Calculated properties

At the r2SCAN meta-GGA level, the Er_Hf defect (site 1 of 2) in Hf₂GeSiO₈ (#35) (1 in every 8 substituted) shows a net magnetic moment of the simulation cell (spin only) of 3.926 μ_B and a highest spin magnetic moment among all atomic sites of 3.055 μ_B.

According to r2SCAN meta-GGA, the Cr_Y defect in rock-salt YN (1 in every 16 substituted) has a net magnetic moment of the simulation cell (spin only) of 3 μ_B and a highest spin magnetic moment among all atomic sites of 2.713 μ_B.

According to DFT-LDA, a neutral H interstitial in Cs2NaYCl6 (Fm-3m) (30-atom cell) has a net magnetic moment of the simulation cell (spin only) of 1 μ_B and a highest spin magnetic moment among all atomic sites of 0.668 μ_B.

At the r2SCAN meta-GGA level, the neutral V_Au defect (2-fold site) in ScAuOSe (#4) (periodic cell with 32 atoms) (remark: doubtful) shows a net magnetic moment of the simulation cell (spin only) of 0.333 μ_B and a highest spin magnetic moment among all atomic sites of 0.087 μ_B.

According to SCAN+rVV10, the neutral Se_In defect in a sheet of InSbSSe₂ (periodic cell with 35 atoms) has a net magnetic moment of the simulation cell (spin only) of 1 μ_B and a highest spin magnetic moment among all atomic sites of 0.154 μ_B.

At the DFT (PBEsol) level, the neutral V_B defect in Ga₄BP₅ (#160) (periodic cell with 40 atoms) (remark: doubtful: the moment doesn't fit the electron count, so bands are partly filled on this k-mesh) shows a net magnetic moment of the simulation cell (spin only) of 0.555 μ_B and a highest spin magnetic moment among all atomic sites of 0.066 μ_B.

At the DFT-LDA level, the Pb_Sb defect in CsCaSbCl₆ (#149) (16.7% Pb-doped) shows a net magnetic moment of the simulation cell (spin only) of 0.994 μ_B and a highest spin magnetic moment among all atomic sites of 0.083 μ_B.

According to r2SCAN meta-GGA, Ni substituting for Al in AlSb (F-43m) (1 in 27) (remark: doubtful: the moment doesn't fit the electron count, so bands are partly filled on this k-mesh) has a net magnetic moment of the simulation cell (spin only) of 1.25 μ_B and a highest spin magnetic moment among all atomic sites of 0.723 μ_B.

According to r²SCAN-L, the neutral V_Sc defect in ScTaO₄ (#10) (periodic cell with 24 atoms) has a net magnetic moment of the simulation cell (spin only) of 3 μ_B and a highest spin magnetic moment among all atomic sites of 0.343 μ_B.

At the TASK level, the B_C defect in KC₂N₂I (#12) (1 in every 8 substituted) shows a net magnetic moment of the simulation cell (spin only) of 1 μ_B and a highest spin magnetic moment among all atomic sites of 0.340 μ_B.

At the HSE06 hybrid DFT level, the Te_Br defect (next to 2 Na and 4 Tl) in NaTl₃Br₄ (#65) (25% Te-doped) (remark: doubtful) shows a net magnetic moment of the simulation cell (spin only) of 0.167 μ_B and a highest spin magnetic moment among all atomic sites of 0.083 μ_B.

According to DFT-LDA, a neutral Se vacancy (site 5 of 6) in ZrSn4S4Se6 (P3m1) (45-atom cell) (remark: doubtful: the moment doesn't fit the electron count, so bands are partly filled on this k-mesh) has a net magnetic moment of the simulation cell (spin only) of 1.576 μ_B and a highest spin magnetic moment among all atomic sites of 0.470 μ_B.